Calculated properties

Task: estimate the r2SCAN result for the (0001) surface of Sc3Zr2N4 (space group R-3m).
Answer: work function φ 4.44 eV

Task: estimate the r2SCAN result for a MgNbB₄(012) slab (space group Pmmm).
Answer: work function φ 3.97 eV

Task: estimate the r2SCAN result for a Sc₂NbB₅(010) slab (space group Cmcm).
Answer: work function φ 3.15 eV

Task: estimate the r2SCAN+rVV10 result for a Ge₂SbO₆(101̄2) slab (space group P3̄1m).
Answer: work function φ 5.71 eV

Q: What does r2SCAN give for a Ni₂FeO₄(310) slab (space group Fd3̄m)?
A: The work function φ is 5.68 eV.

Task: estimate the r2SCAN result for the (11-24) surface of ThBeSi (space group P63/mmc).
Answer: work function φ 3.44 eV

Task: estimate the r2SCAN result for a Lu₅Pb₃Ge(110) slab (space group C2/m).
Answer: work function φ 3.66 eV

Task: estimate the r2SCAN result for the (10-12) surface of ErMg2S3 (space group P-3m1).
Answer: work function φ 2.32 eV

Q: What does r2SCAN+rVV10 give for a NiPdP₄(100) slab (space group P1̄) (no spin)?
A: The work function φ is 5.29 eV.

Task: estimate the r2SCAN result for the (211) surface of Pt6HfO8 (space group Fm-3m).
Answer: work function φ 5.92 eV

Q: What does r2SCAN give for the (011) surface of TiNb (space group Cmmm)?
A: The work function φ is 3.43 eV.

Task: estimate the r2SCAN result for a BaIr₂Be₂(110) slab (space group Fddd).
Answer: work function φ 3.55 eV